DFT results

| crystal | case | functional | remark | segregation energy from the same sort of site in bulk CuAl2 (negative if bound) (most stable site) [eV] |
|---|---|---|---|---|
| Ta substituting for Al at the (101)[010] symmetric tilt grain boundary in θ-CuAl2 | 1.08 solute atoms per nm² | PBEsol | not checked against measurements; a lower structure of the clean boundary exists | -0.09 |